Ta2O5 [Cmmm], +0.8% biaxial strain in the (001) plane by SCAN → calculated band gap 2.58 eV; vs experimental value: unstrained Ta2O5 (phase not stated): band gap 4.0 eV (approximate)